{"compound": "(111) superlattice composed of the perovskites SrTiO₃ and CaTiO₃", "system": "3 and 1 cation planes in turn, stress-free, space group P1, pseudocubic axes a ≤ b ≤ c, single domain at 0 K and fixed strain", "method": "r2SCAN+rVV10 with PBEsol's Born charges and ε∞", "remark": "this method missed its lab check; functionals disagree on how polar it is; seems to include a switch that may be irreversible; the cell is polar, so this may be a frozen ferroelectric's response; omits the quantum motion that keeps real SrTiO3 non-polar", "k value normal to the layers between fields of ±1 MV/cm": 359, "polarization induced by 1 MV/cm (normal to the layers, in the stiffer sense) [μC/cm²]": 8.06, "energy density stored at 1 MV/cm (normal to the layers, in the stiffer sense) [J/cm³]": 3.63, "polarization induced by 1 MV/cm (normal to the layers, in the softer sense) [μC/cm²]": 55.42, "energy density stored at 1 MV/cm (normal to the layers, in the softer sense) [J/cm³]": 3.71}
{"compound": "perovskite SrTiO3", "system": "(001) film clamped to the lattice of SrRuO3, space group P1, pseudocubic axes a ≤ b, single domain at 0 K and fixed strain", "method": "DFT (LDA)", "remark": "the same calculation in r2SCAN+rVV10 missed its lab check; functionals disagree on how polar it is; the cell is polar, so this may be a frozen ferroelectric's response; its symmetry isn't settled; omits the quantum motion that keeps real SrTiO3 non-polar", "cross-plane relative permittivity εr from the D–E chord between ±1 MV/cm": 196, "P_ind normal to the film (E = 1 MV/cm, stiffer sense) [μC/cm2]": 16.19, "stored energy density at an out-of-plane field of 1 MV/cm in the stiffer direction [J/cm³]": 5.86}
{"compound": "Bi/F co-substituted anatase TiO₂ with 1 Bi on the Ti sublattice and 1 F on the O sublattice per 8 f.u.", "system": "single-domain Cm phase, lowest-energy configuration sampled, clamped at its stress-free lattice, 0 K, parent anatase axes ordered a ≤ b", "method": "DFT (LDA)", "remark": "the same calculation in r2SCAN+rVV10 missed its lab check; functionals give different space groups; the cell is polar, so this may be a frozen ferroelectric's response", "dielectric constant along b between fields of ±1 MV/cm": 80.9, "change in polarization along b on applying 1 MV/cm [μC/cm2]": 7.07, "ESD at 1 MV/cm along b [J/cm³]": 3.31}
{"compound": "rutile TiO2 with 1 Al for Ti and 1 Ta for Ti in 8 formula units", "system": "lowest arrangement found, (001) film at 0% biaxial strain, space group Cm, the ideal rutile cell's axes a ≤ b, single domain at 0 K and fixed strain", "method": "DFT (LDA)", "remark": "the same calculation in r2SCAN+rVV10 missed its lab check; the cell is polar, so this may be a frozen ferroelectric's response; undoped rutile TiO2 comes out much too soft", "cross-plane relative permittivity εr from the D–E chord between ±1 MV/cm": 92.3, "P_ind normal to the film (E = 1 MV/cm, stiffer sense) [μC/cm2]": 8.08, "stored energy density at an out-of-plane field of 1 MV/cm in the stiffer direction [J/cm³]": 4.03}
{"compound": "perovskite-type SrTiO₃ incorporating 1 Sc on the Ti sublattice and 1 H in the interstices per 4 formula units", "system": "most stable configuration found, fully relaxed, P1 symmetry, pseudocubic a ≤ b ≤ c, clamped single-domain values at 0 K", "method": "r2SCAN+rVV10 with PBEsol's Born charges and ε∞", "remark": "this method missed its lab check; the cell is polar, so this may be a frozen ferroelectric's response; omits the quantum motion that keeps real SrTiO3 non-polar", "dielectric constant along b between fields of ±1 MV/cm": 108, "induced polarization ΔPb at 1 MV/cm (E ∥ b, polarity with the weaker response) [μC/cm2]": 9.13, "b-axis energy storage density (ESD) at 1 MV/cm in the stiffer sense [J/cm³]": 3.39, "P(1 MV/cm) − P(0) along the softer sense of b [μC/cm2]": 9.75, "energy storage density at 1 MV/cm along b, in the softer direction [J/cm³]": 3.54}
{"compound": "perovskite-phase SrTiO₃ with 1 indium and 1 niobium co-substituted for titanium in every 4 formula units", "system": "most stable configuration found, fully relaxed, P1 symmetry, pseudocubic a ≤ b ≤ c, clamped single-domain values at 0 K", "method": "DFT (LDA)", "remark": "the same calculation in r2SCAN+rVV10 missed its lab check; functionals disagree on how polar it is; the cell is polar, so this may be a frozen ferroelectric's response; omits the quantum motion that keeps real SrTiO3 non-polar", "large-signal permittivity along c over ±1 MV/cm": 114, "induced polarization at 1 MV/cm in the stiffer direction along the c axis [μC/cm2]": 8.02, "energy-storage density W at E = 1 MV/cm (E ∥ c, stiffer polarity) [J/cm³]": 3.43, "P_ind (1 MV/cm, c axis, softer polarity) [μC/cm2]": 12.07, "stored energy density at 1 MV/cm along c (softer field polarity) [J/cm³]": 4.43}
{"compound": "anatase TiO2 with 1 Sb for Ti and 1 N for O in 8 formula units", "system": "lowest arrangement found, stress-free, space group Cm, the ideal anatase cell's axes a ≤ b, single domain at 0 K and fixed strain", "method": "DFT (LDA)", "remark": "the same calculation in r2SCAN+rVV10 missed its lab check", "differential permittivity along a averaged over fields from −1 to +1 MV/cm": 43.5, "ΔPa at E = 1 MV/cm [μC/cm2]": 3.77, "stored energy density at 1 MV/cm along a [J/cm³]": 1.87}
{"compound": "perovskite-phase SrTiO₃ with Nb occupying 1 of the Ti sites and N occupying 1 of the O sites in 8 formula units", "system": "most stable configuration found, fully relaxed, P1 symmetry, pseudocubic a ≤ b ≤ c, clamped single-domain values at 0 K", "method": "DFT (LDA)", "remark": "the same calculation in r2SCAN+rVV10 missed its lab check; seems to include a switch that may be irreversible; the cell is polar, so this may be a frozen ferroelectric's response; omits the quantum motion that keeps real SrTiO3 non-polar", "differential permittivity along a averaged over fields from −1 to +1 MV/cm": 200, "induced polarization P_ind (1 MV/cm, E ∥ a, stiffer sense) [μC/cm2]": 10.55, "Wst (1 MV/cm, E ∥ a, stiffer sense) [J/cm³]": 4.21, "ΔPa at E = 1 MV/cm (softer polarity) [μC/cm2]": 24.76, "capacitive energy density at an a-axis electric field of 1 MV/cm with the softer polarity [J/cm³]": 5.40}
{"compound": "MgO:Be (rock salt, 1 Be_Mg in 16 f.u.)", "system": "(111) film clamped to the lattice of TiN, space group Cm, pseudocubic axes a ≤ b ≤ c, single domain at 0 K and fixed strain", "method": "r2SCAN+rVV10 with PBEsol's Born charges and ε∞", "remark": "not checked against measurements; r2SCAN+rVV10 misses the rise in permittivity seen in real (Be,Mg)O films", "cross-plane relative permittivity εr from the D–E chord between ±1 MV/cm": 10.0, "induced out-of-plane polarisation at a field of 1 MV/cm [μC/cm2]": 0.80, "energy-storage density W at 1 MV/cm normal to the film [J/cm³]": 0.40}
{"compound": "rock-salt MgO with 1 Be for Mg in 16 formula units", "system": "(001) film clamped to the lattice of VN, space group Cm, pseudocubic axes a ≤ b, single domain at 0 K and fixed strain", "method": "DFT-PBEsol", "remark": "not checked against measurements; r2SCAN+rVV10 misses the rise in permittivity seen in real (Be,Mg)O films", "cross-plane relative permittivity εr from the D–E chord between ±1 MV/cm": 14.5, "P_ind normal to the film (E = 1 MV/cm, stiffer sense) [μC/cm2]": 1.19, "stored energy density at an out-of-plane field of 1 MV/cm in the stiffer direction [J/cm³]": 0.59}
{"compound": "rutile TiO2 with 2 Al for Ti and 1 O vacancy in 8 formula units", "system": "lowest arrangement found, (110) film at +1% biaxial strain, space group Cm, the ideal rutile cell's axes a ≤ b, single domain at 0 K and fixed strain", "method": "DFT (LDA)", "remark": "the same calculation in r2SCAN+rVV10 missed its lab check; the cell is polar, so this may be a frozen ferroelectric's response; undoped rutile TiO2 comes out much too soft", "cross-plane relative permittivity εr from the D–E chord between ±1 MV/cm": 44.4, "P_ind normal to the film (E = 1 MV/cm, stiffer sense) [μC/cm2]": 3.19, "stored energy density at an out-of-plane field of 1 MV/cm in the stiffer direction [J/cm³]": 1.54}
{"compound": "rutile TiO₂ supercell (8 formula units) containing 1 oxygen vacancy and 2 Al substituting for Ti", "system": "pseudomorphic (101) film on SnO₂, lowest-energy arrangement identified, space group P1, parent rutile axes, single-domain constant-strain response at 0 K", "method": "DFT-PBEsol", "remark": "the same calculation in r2SCAN+rVV10 missed its lab check; the cell is polar, so this may be a frozen ferroelectric's response; undoped rutile TiO2 comes out much too soft", "cross-plane relative permittivity εr from the D–E chord between ±1 MV/cm": 73.7, "P_ind normal to the film (E = 1 MV/cm, stiffer sense) [μC/cm2]": 5.45, "stored energy density at an out-of-plane field of 1 MV/cm in the stiffer direction [J/cm³]": 2.59}
{"compound": "perovskite (SrTiO₃)_8 containing 4 substitutional Ba at Sr positions", "system": "one quasi-random cell, (001) film clamped to the lattice of SrMoO3, space group Cc, pseudocubic axes a ≤ b, single domain at 0 K and fixed strain", "method": "r2SCAN+rVV10 with PBEsol's Born charges and ε∞", "remark": "this method missed its lab check; for one orientation of the dopants; seems to include a switch that may be irreversible; the cell is polar, so this may be a frozen ferroelectric's response; omits the quantum motion that keeps real SrTiO3 non-polar", "cross-plane relative permittivity εr from the D–E chord between ±1 MV/cm": 239, "P_ind normal to the film (E = 1 MV/cm, stiffer sense) [μC/cm2]": 9.35, "stored energy density at an out-of-plane field of 1 MV/cm in the stiffer direction [J/cm³]": 3.82}
{"compound": "rutile-type TiO₂ with 1 Dy and 1 Ta substituted on the Ti sublattice per 8-formula-unit cell", "system": "Cm symmetry, lowest in energy of the configurations tested, zero-stress cell, axes as in ideal rutile (a ≤ b), single domain at constant strain and 0 K", "method": "DFT-PBEsol", "remark": "the same calculation in r2SCAN+rVV10 missed its lab check; the cell is polar, so this may be a frozen ferroelectric's response; undoped rutile TiO2 comes out much too soft", "dielectric constant along b between fields of ±1 MV/cm": 128, "induced polarization ΔPb at 1 MV/cm (E ∥ b, polarity with the weaker response) [μC/cm2]": 9.45, "b-axis energy storage density (ESD) at 1 MV/cm in the stiffer sense [J/cm³]": 4.03, "P(1 MV/cm) − P(0) along the softer sense of b [μC/cm2]": 13.11, "energy storage density at 1 MV/cm along b, in the softer direction [J/cm³]": 6.14}
{"compound": "perovskite SrTiO3 with 6 Ba for Sr in 8 formula units", "system": "one quasi-random cell, stress-free, space group Cm, pseudocubic axes a ≤ b ≤ c, single domain at 0 K and fixed strain", "method": "r2SCAN+rVV10 with PBEsol's Born charges and ε∞", "remark": "this method missed its lab check; seems to include a switch that may be irreversible; the cell is polar, so this may be a frozen ferroelectric's response; omits the quantum motion that keeps real SrTiO3 non-polar", "differential permittivity along a averaged over fields from −1 to +1 MV/cm": 270, "induced polarization P_ind (1 MV/cm, E ∥ a, stiffer sense) [μC/cm2]": 5.30, "Wst (1 MV/cm, E ∥ a, stiffer sense) [J/cm³]": 2.49, "ΔPa at E = 1 MV/cm (softer polarity) [μC/cm2]": 42.37, "capacitive energy density at an a-axis electric field of 1 MV/cm with the softer polarity [J/cm³]": 4.38}
{"compound": "rutile polymorph of TiO₂", "system": "(001) layer at 50% of the full epitaxial strain imposed by MoO₂, I4̄ symmetry, ideal rutile setting with a ≤ b, single-domain response at constant strain and 0 K", "method": "DFT (LDA)", "remark": "the same calculation in r2SCAN+rVV10 missed its lab check; the field probably drives it into or near another form; undoped rutile TiO2 comes out much too soft", "cross-plane relative permittivity εr from the D–E chord between ±1 MV/cm": 453, "induced out-of-plane polarisation at a field of 1 MV/cm [μC/cm2]": 40.02, "energy-storage density W at 1 MV/cm normal to the film [J/cm³]": 25.82}